DFT results

Task: estimate the PET-OMAD-S+D3(BJ) (machine-learned potential) result for C3Ge3Si2 (Cm).
Answer: B_0 153 GPa

Task: estimate the DFT-PBEsol result for the (101) surface of Ta2NbO6 (P42/mnm) (8.6 Å film).
Answer: ionization potential (IP) 4.9 eV

Q: What does HISS give for the Co4Ga3Zn (11-20) surface (R-3m) (6.0 Å film) (remark: doubtful: the cells may be in different spin or electronic states, so their differences needn't come from the stated change)?
A: The vacuum work function is 4.4 eV.

Task: estimate the PET-MAD-S 1.6 (machine-learned potential) result for CaAuMgZnGa (C2).
Answer: B_0 63 GPa